Q: What does SCAN+rVV10 give for the (010) surface of Hf5Ga (Cmmm) (6.5 Å film) (remark: doubtful: it includes the strain energy of another functional's geometry)?
A: The surface energy is 2.22 J/m².

Q: What does LDA give for a neutral Ga-site vacancy (V(Ga)) (next to 7 Ga, 2 Ni and 2 Sc) in Sc-Co-Ni-Ga compound Sc₂CoNiGa₁₀ (P4/mmm) (supercell of 28 atoms)?
A: The density of states within about 0.4 eV of the Fermi level is 0.342 states/eV per atom.

Q: What does HSE06 give for the Co-Cu-Al compound Co₄CuAl₅ (P4/mmm)?
A: The density of states within about 0.2 eV of the Fermi level is 0.221 states/eV per atom.

Q: What does PBEsol give for the lanthanum nickel phosphide La₂Ni₄P₃ (I-4m2)?
A: The density of states within about 0.2 eV of the Fermi level is 0.296 states/eV per atom, the shear modulus (Hill average) is 68.79 GPa, the Young's modulus (Hill average) is 177.8 GPa, the elastic constant C11 is 242.9 GPa, the elastic constant C12 is 86.06 GPa and the elastic constant C13 is 95.22 GPa.

Task: estimate the r2SCAN result for the (001) surface of ZrInSn (Cmcm) (6.2 Å film).
Answer: surface energy 1.20 J/m²

Q: What does r2SCAN give for the strontium manganese tin oxide Sr₃MnSnO₇ (I4mm) (remark: not the ground state)?
A: The lattice constant a is 3.945 Å, the lattice constant c is 20.35 Å, the density is 5.751 g/cm³, the mean distance to the nearest neighbour is 2.098 Å and the mean distance from Mn to its 6 nearest neighbours is 1.942 Å.

Task: estimate the PBEsol result for CoNiAg14 (Cmmm).
Answer: net magnetic moment 0.09 μB per atom

Task: estimate the HSE06 result for a Mg dopant on an Al site (Mg(Al)) in ordered In₀.₅Al₀.₅As (P3m1) (1 out of 9).
Answer: calculated widest gap near the Fermi level 1.314 eV and calculated gap between filled and empty levels 0.000 eV

Task: estimate the PBEsol result for AlB₃Ga₃N₇ (R3m).
Answer: elastic constant C13 110.4 GPa, elastic constant C33 620.5 GPa, elastic constant C44 115.0 GPa, Poisson's ratio (Hill average) 0.290 and Vickers hardness (empirical estimate) 17.36 GPa

Task: estimate the r2SCAN result for ordered In₀.₅Ga₀.₅Ag₃ (P4/mmm).
Answer: reflectance at 589 nm 88.40 % and extinction coefficient at 589 nm 4.313

Q: What does PBEsol+D3(BJ) give for CuHg2GaTeS3 (Cm) (remark: doubtful: it includes the strain energy of another functional's geometry)?
A: The formation energy is -0.34 eV per atom.

Task: estimate the MACE-MPA-0 (machine-learned potential) result for the tantalum niobium telluride Ta₄NbTe₄ (I4/m).
Answer: formation energy -0.20 eV per atom

Task: estimate the SevenNet-l3i5 (machine-learned potential) result for a Se dopant on an O site (Se(O)) (next to 1 Al) in calcium aluminum oxide Ca₃Al₂O₆ (I4/mmm) (1 out of 30).
Answer: substitution energy 4.30 eV

Task: estimate the SevenNet-0 (machine-learned potential) result for a Cd dopant on a Sb site (Cd(Sb)) in scandium bismuth antimonide Sc₄BiSb₂ (I-42d) (1 out of 8).
Answer: substitution energy 1.67 eV

Q: What does r²SCAN+D3(BJ)-ATM give for a neutral Ga vacancy (site 4 of 4) in Ga8NP7 (R3) (32-atom cell, from the pure elements)?
A: The formation energy is 4.16 eV.

Q: What does PBEsol give for Ta5W (P4/mmm)?
A: The volume is 17.3 Å³ per atom.

Task: estimate the r2SCAN result for a Cd dopant on a Zn site (Cd(Zn)) (site 1 of 5) in Ir-Zn compound IrZn₁₅ (P-6m2) (1 out of 45).
Answer: substitution energy 0.46 eV

Q: What does vdW-DF2 give for a freestanding sheet of Cl₃MoN (P-1) (2L)?
A: The electron affinity is 6.22 eV.

Task: estimate the HSE06 result for a Sb dopant on a Se site (Sb(Se)) (next to 1 Cu and 1 Nb) in potassium copper niobium selenide KCu₂NbSe₄ (Pm) (1 out of 16).
Answer: substitution energy 2.45 eV

Q: What does optB86b-vdW give for a neutral Sn-site vacancy (V(Sn)) (next to 3 Au and 3 Cu) in Au-Cu-In-Sn compound AuCuIn₂Sn₄ (P3m1) (supercell of 32 atoms)?
A: The density of states within about 0.4 eV of the Fermi level is 0.492 states/eV per atom.

Task: estimate the HSE06 result for a neutral Zr-on-Co antisite (Zr(Co)) in Zr-Co-In compound Zr₃Co₂In₃ (P31m) (supercell of 24 atoms).
Answer: density of states within about 0.4 eV of the Fermi level 0.496 states/eV per atom

Task: estimate the HSE06 result for the AsSc₃Te₃ (010) surface (P2₁/m) (film thickness 7.9 Å).
Answer: calculated band gap 1.03 eV

Q: What does r2SCAN give for a neutral Cr-site vacancy (V(Cr)) (14-fold site) in chromium nitride Cr₈N (P4₂/mnm) (supercell of 36 atoms) (remark: doubtful)?
A: The largest shift of a host atom is 0.064 Å.

Q: What does PET-OMat-S (machine-learned potential) give for a Cs dopant on a Ba site (Cs(Ba)) in rock salt BaO (Fm-3m) (1 out of 27)?
A: The substitution energy is 2.93 eV.

Q: What does SevenNet-l3i5 (machine-learned potential) give for a (0001) slab of Pt-Ag compound Pt₈Ag (P-31m) (film thickness 13.6 Å)?
A: The surface energy is 1.32 J/m².

Q: What does HSE06 give for In substituting for Sn (next to 2 Ge and 2 Si) in Sn2GeSi9 (P1) (1 in 4) (remark: doubtful)?
A: The substitution energy is 0.52 eV.

Q: What does r2SCAN give for an In dopant on a Mg site (In(Mg)) in Mg-Ga compound MgGa₂ (I4/mmm) (1 out of 9)?
A: The substitution energy is 0.46 eV.

Q: What does MACE-MPA-0 (machine-learned potential) give for neutral O at an interstitial site (Oᵢ) in BiC₂Hf₄Sn (P-6m2) (32-atom supercell, referenced to the pure elements)?
A: The formation energy is -2.61 eV.

Task: estimate the WC result for an As dopant on a S site (As(S)) (site 1 of 5) in a sheet of Mo₂S₅SeTi (1 out of 15) (remark: doubtful).
Answer: work function 6.04 eV

Task: estimate the PET-OMat-S (machine-learned potential) result for a Ru dopant on a Co site (Ru(Co)) (next to 10 Co and 2 Nb) in Nb-Co compound NbCo₅ (C2/c) (1 out of 30).
Answer: substitution energy 0.05 eV

Task: estimate the r2SCAN result for Ga₂SSeTe (Cm).
Answer: lattice constant a 12.82 Å, lattice constant b 3.933 Å and lattice constant c 5.788 Å

Q: What does PBEsol give for a neutral O vacancy in Sr7Bi3O2 (I4/mmm) (24-atom cell)?
A: The density of states within about 0.4 eV of the Fermi level is 0.542 states/eV per atom.